cadmium dolomite (C2CdMgO6)
functional: r2SCAN
shear modulus: 52 GPa
Young's modulus: 134 GPa

monoclinic CuHf2Ni in P21/m, No. 11, spin polarization neglected
functional: PBE
shear modulus: 44 GPa
Young's modulus: 120 GPa

orthorhombic CrFeN5Y3 in Imm2, No. 44
functional: r2SCAN
shear modulus: 118 GPa
Young's modulus: 290 GPa

Hg2GeTe4 in I-4
functional: r²SCAN+rVV10
shear modulus: 16 GPa
Young's modulus: 42 GPa

EuPd2P2 in I4/mmm
functional: r2SCAN
shear modulus: 54 GPa
Young's modulus: 141 GPa

hexagonal B2BaO6Zr in P63/m, No. 176
functional: r²SCAN+rVV10
shear modulus: 30 GPa
Young's modulus: 82 GPa

orthorhombic AsFeTa in Pnma, No. 62
functional: PBE
shear modulus: 102.3 GPa
Young's modulus: 267 GPa

rhombohedral Li4MgNiSn2 in R3m, No. 160
functional: r2SCAN
shear modulus: 34 GPa
Young's modulus: 84 GPa

hexagonal Ge3Pr2Zn6 in P-62m, No. 189
functional: PBE
shear modulus: 50.3 GPa
Young's modulus: 123 GPa

PbBeMnO4 in Pnma
functional: r²SCAN+U
shear modulus: 64 GPa
Young's modulus: 161 GPa

Ir2BeZn in P4/mmm
functional: r2SCAN
shear modulus: 102 GPa
Young's modulus: 268 GPa

monoclinic BeO3Si in Cc, No. 9
functional: r2SCAN
shear modulus: 75.4 GPa
Young's modulus: 180 GPa